First-principles data

When K₃YI₆ in R-3, rhombohedral is calculated with DFT-r2SCAN, the hole mass (harmonic mean over directions) is 0.927 m_e and the highest zone-centre vibration of the computed cell is 156.8 cm⁻¹.
We ran DFT-PBEsol on B5N4P in I-4 and found that its hole mass (harmonic mean over directions) is 0.574 m_e, its shear modulus (Hill average) is 292.1 GPa, its Young's modulus (Hill average) is 666.0 GPa, its elastic constant C11 is 660.5 GPa and its elastic constant C12 is 109.9 GPa.
We ran DFT-PBEsol on CaLa2SiO6 in R-3 and found that its hole mass (harmonic mean over directions) is 1.449 m_e, its shear modulus (Hill average) is 56.21 GPa, its Young's modulus (Hill average) is 150.3 GPa, its elastic constant C11 is 251.0 GPa and its elastic constant C12 is 106.6 GPa.
We ran vdW-DF-cx on magnesium molybdate in Cmcm, orthorhombic and found that its hole mass (harmonic mean over directions) is 1.422 m_e.